Calculated properties

tetragonal BaLaO [P4/nmm]; r²SCAN; heat of formation: -2.04 eV per atom
orthorhombic ordered HfGe0.5Si1.5 [C2221]; r²SCAN; heat of formation: -0.46 eV per atom
tetragonal ordered Mg0.5Hg0.5Se [I-42d]; r²SCAN+rVV10; incompressibility: 52 GPa
(0001) hexagonal CaYCuAs2 surface [P63mc]; r²SCAN; surface energy γ: 1.12 J m⁻²
trigonal Zn3MnS4 [P3m1]; HSE06; calculated smallest valence-to-conduction band separation at the same k-point: 3.40 eV
Zr3GeO8 [I-42m]; r²SCAN; ε∞: 4.79; frequency of the lowest-lying optic mode at the zone centre: 134 cm-1; maximum phonon frequency ω_max at Γ (with NAC): 792 cm-1; mean polar phonon frequency: 196 cm-1
trigonal K2Pb2Ti2O7 [P-3]; r²SCAN; ρ: 4.75 g/cm^3; energy relative to competing phases: -3 meV atom⁻¹; cohesive energy: 5.22 eV per atom
monoclinic MgCd2Te3 [Cc]; r²SCAN+rVV10; ρ: 5.12 g/cm^3; energy relative to competing phases: 2 meV atom⁻¹; cohesive energy: 2.68 eV per atom
triclinic Nb2Se9 [P-1]; HSE06; calculated band gap Eg: 1.48 eV
Cu3Sc3Te8 [R-3m]; r²SCAN; atomic volume: 27.7 Å³ per atom
(100) cubic ZrAuIn surface [F-43m]; r²SCAN; surface energy γ: 1.74 J m⁻²
cubic Cs2NaScI6 [Fm-3m]; r²SCAN+rVV10; heat of formation: -1.61 eV per atom
(111) double perovskite Sr2CaTeO6 surface; r²SCAN; surface energy γ: 1.32 J m⁻²
MgSb2Te4 [R-3m], (0001) surface; r²SCAN+rVV10; ionization potential: 4.99 eV
tetragonal Nb3S2 [I4/mmm]; rev-vdW-DF2; total magnetic moment per atom: 0.00 μ_B/atom
tetragonal BaMg2Sn2 [P4/nmm]; Meep, on r²SCAN; wire-grid polarizer extinction ratio at 193 nm: 5.5 dB; WGP transmission T (λ = 193 nm): 25 %
Ni3V2O8 [Cmce]; r²SCAN+U (remark: without scattering by spins); κph,a (300 K, r2SCAN+U BTE): 12.93 W m⁻¹ K⁻¹; b-axis lattice thermal conductivity κl at T = 300 K from Boltzmann transport theory at the r²SCAN+U level: 10.59 W m⁻¹ K⁻¹; c-axis lattice thermal conductivity at 300 K from the Boltzmann transport equation with r2SCAN+U: 13.94 W m⁻¹ K⁻¹; maximum directional κL at 300 K from the r2SCAN+U phonon Boltzmann transport equation: 13.94 W m⁻¹ K⁻¹; directionally averaged isotopically pure lattice thermal conductivity κ_lat at 300 K from the Boltzmann transport equation with r²SCAN+U: 12.59 W m⁻¹ K⁻¹
(11-22) hexagonal Hf5ZnSb3 surface [P63/mcm]; r²SCAN+rVV10; work function φ: 4.03 eV
monoclinic Zn(N3)2 [C2]; r²SCANh; ε∞: 2.82; frequency of the lowest-lying optic mode at the zone centre: 53 cm-1; maximum phonon frequency ω_max at Γ (with NAC): 2330 cm-1
rhombohedral MgZrO3 [R-3], temperature: 300, mass of: Zr, mass: 118.7; Boltzmann equation in the hybrid HSE06, with Zr's mass set to 118.7; off-diagonal share of the phonon thermal conductivity at 300 K in an HSE06 BTE calculation with the mass of one atomic species changed: 4.95 %; 4ph share of the total scattering rate of heat-carrying phonons at 300 K (HSE06 phonon BTE, mass substitution on one element): 4.5 %; κL-weighted median phonon MFP at 300 K (HSE06 BTE, one element's atomic mass modified): 60.0 nm; κL along a at 300 K (HSE06 BTE, one element's mass changed): 8.00 W m⁻¹ K⁻¹; lattice thermal conductivity along the b axis at 300 K from the Boltzmann transport equation in HSE06 with the atomic mass of one element changed: 8.00 W m⁻¹ K⁻¹; lattice thermal conductivity along the c axis at 300 K (BTE, HSE06) with the atomic mass of one element altered: 7.93 W m⁻¹ K⁻¹
trigonal TiS2 [P-3m1]; r²SCAN; modulus of rigidity (G): 24 GPa; E-modulus: 57 GPa
ν-DyBO3 [P-1], gap: HSE06, wavelength: 589, thickness: 500; r²SCAN with independent particles and HSE06's gap, at long wavelengths; independent-particle refractive index in the long-wavelength limit: 1.799; long-wavelength birefringence in the independent-particle approximation: 0.098
Ca2PbGeN4 [Pmn21]; HSE06 with spin-orbit coupling, on the junction's k-mesh; calculated SOC-included band gap of the junction's host crystal: 1.37 eV
YAuAl2 [Cmcm]; r²SCAN; modulus of rigidity (G): 64 GPa; E-modulus: 159 GPa
tetragonal AgGaSnS4 [I-4]; HSE06; calculated smallest valence-to-conduction band separation at the same k-point: 2.59 eV
(11-20) WC-type ZrSe surface; r²SCAN; surface energy γ: 1.54 J m⁻²
triclinic IrP3O9 [P-1]; HSE06; largest principal value of the lattice thermal conductivity tensor at 300 K (HSE06, phonon BTE): 6.75 W m⁻¹ K⁻¹
(100) tetragonal K2Nb5O9 surface [P4/mmm]; r²SCAN; surface energy γ: 1.13 J m⁻²
(01-12) rhombohedral Y2AgZn16 surface [R3m]; r²SCAN; surface energy γ: 1.27 J m⁻²
orthorhombic La3FeO6 [Cmc21]; a learned potential, Reuss's bound at 300 K, on a structure that the potential relaxed and DFT didn't; MLIP-predicted bulk modulus (Reuss average) at 300 K: 122.3 GPa
orthorhombic HoMoN2 [Pnma]; r²SCAN (remark: 4f moments left out); total magnetic moment per atom: 0.00 μ_B/atom
Cu3AlSe4 [I-42m], temperature: 300, grain: 1; r²SCAN (remark: without scattering by electrons; metallic, and in good metals electrons carry most of the heat; the lattice part leaves out scattering by electrons, so may be too high); LTC in the direction of easiest heat flow at 300 K from the phonon Boltzmann equation at the r2SCAN level: 10.80 W m⁻¹ K⁻¹; r2SCAN-BTE orientationally averaged lattice thermal conductivity at 300 K in the isotopically pure limit: 10.89 W m⁻¹ K⁻¹; κL along a at 300 K (BTE, r2SCAN): 10.64 W m⁻¹ K⁻¹; lattice thermal conductivity along the b axis at 300 K (BTE, r2SCAN): 10.64 W m⁻¹ K⁻¹; κph ∥ c (300 K, BTE, r2SCAN): 10.80 W m⁻¹ K⁻¹